CuTi₈Sn₇F₄₈ (copper titanium tin fluoride) [I4/mmm]
functional: PBE0
theoretical density: 3.00 g/cm³
energy above the convex hull of competing phases: 28 meV atom⁻¹

La₄As₂I₃ [P3̄m1]
functional: r2SCAN+rVV10
theoretical density: 5.83 g/cm³
energy above the convex hull of competing phases: 9 meV atom⁻¹
cohesive energy: 4.78 eV per atom
Fermi-level density of states: 0.41 per eV per atom

intermetallic CaPd₂In [P6₃/mmc]
functional: r2SCAN
theoretical density: 7.40 g/cm³
energy above the convex hull of competing phases: 9 meV atom⁻¹
cohesive energy: 3.89 eV per atom
Fermi-level density of states: 0.41 per eV per atom

In2(CN2)3 [R-3c]
functional: r2SCAN+rVV10
theoretical density: 3.80 g/cm³
energy above the convex hull of competing phases: 1 meV atom⁻¹
cohesive energy: 5.27 eV per atom

Ca₇AlRu₁₆O₄₈ (calcium aluminum ruthenium oxide) [Cm]
functional: r2SCAN
theoretical density: 5.06 g/cm³
energy above the convex hull of competing phases: 45 meV atom⁻¹
cohesive energy: 5.17 eV per atom

Ca₈Nb₈O₂₄N [Pm], treated as non-magnetic
functional: r2SCAN
theoretical density: 4.92 g/cm³
cohesive energy: 6.43 eV per atom
Fermi-level density of states: 0.253 per eV per atom

intermetallic SrCu₃Al₅ [Cmcm]
functional: r2SCAN
theoretical density: 4.32 g/cm³
energy above the convex hull of competing phases: 50 meV atom⁻¹
cohesive energy: 3.78 eV per atom
Fermi-level density of states: 0.30 per eV per atom

Ti₅Si₄ (titanium silicide) [P4₁2₁2]
functional: PBEsol
theoretical density: 4.38 g/cm³
energy above the convex hull of competing phases: -20 meV atom⁻¹
Fermi-level density of states: 0.63 per eV per atom
expt.: density = 4.25 g/cm³ (tetragonal)

La₅Nb₂O₁₂ (lanthanum niobium oxide) [C2/m]
functional: r2SCAN
theoretical density: 5.99 g/cm³
energy above the convex hull of competing phases: 13 meV atom⁻¹
cohesive energy: 7.03 eV per atom

NiBe₈Ge₃Si₄P₁₆ [I4̄]
functional: r2SCAN
theoretical density: 2.94 g/cm³
energy above the convex hull of competing phases: 63 meV atom⁻¹
cohesive energy: 4.08 eV per atom

Mo₂BC [Cmcm]
functional: r2SCAN
theoretical density: 8.62 g/cm³
energy above the convex hull of competing phases: 62 meV atom⁻¹
cohesive energy: 6.53 eV per atom
Fermi-level density of states: 0.36 per eV per atom
expt.: density = 8.74 g/cm³ (from unit cell)

BiSb₇Te₁₂ [C2/m]
functional: HSE06+D3
theoretical density: 7.03 g/cm³
energy above the convex hull of competing phases: -2 meV atom⁻¹